r²SCAN run on alpha-CdSO4 [Pmn21] finished: calculated direct band gap = 4.280 eV
PBEsol run on MoIr₂Cu [I4/mmm] finished: formation enthalpy = -0.12 eV atom⁻¹
PET-MAD-S 1.6 (machine-learned potential) run on LaGaAl3 [I4mm] finished: formation enthalpy = -0.50 eV atom⁻¹
PBEsol run on In₂AlBi₃ [Cm] finished: V/N = 27.9 Å3/atom
PET-OMat-S (machine-learned potential) run on CoInSn₄ [P4/mmm] finished: elastic stiffness constant C11 = 72.08 GPa, elastic stiffness constant C12 = 52.28 GPa, elastic stiffness constant C13 = 36.11 GPa, elastic stiffness constant C33 = 65.35 GPa, elastic stiffness constant C44 = -3.28 GPa
PET-OMat-S (machine-learned potential) run on Sr₂Zn₂In₂GaPb₃ [C2] finished: formation enthalpy = -0.24 eV atom⁻¹
MACE-MPA-0 (machine-learned potential) run on ScTaP [P4/nmm] finished: elastic stiffness constant C44 = 70.71 GPa, Poisson's ratio ν_H in the Hill approximation = 0.363
SCAN+rVV10 run on LaCoIn₅ [P4/mmm] finished: V/N = 22.9 Å3/atom